Calculated properties

Zn on Si's site near the interface of amorphous SiO2 on amorphous InGaZnO4 (model 2), 1.9 Å into the amorphous SiO2 from interface 2, at a site bonded to 4 O / r2SCAN meta-GGA (remark: one site in one model; shallow levels aren't counted; includes a wider rearrangement of the stack) / lowest-formation-energy charge state with the Fermi level at the valence band edge of amorphous InGaZnO4: 0.00 e / most stable charge state when E_F lies at the CBM of a-InGaZnO4: -2 e
extra O atom at an interstitial site near the amorphous HfO2/amorphous InGaZnO4 interface, 1.6 Å from interface 1 on the amorphous InGaZnO4 side, bonds to 1 In, 1 O, 1 Zn in charge state 0 and to 1 Hf, 1 In, 1 Zn in charge state -2 / HSE06 hybrid DFT (remark: one site in one model; shallow levels aren't counted; includes a wider rearrangement of the stack) / lowest-formation-energy charge state with the Fermi level at the valence band edge of amorphous InGaZnO4: 0.00 e / most stable charge state when E_F lies at the CBM of a-InGaZnO4: -2 e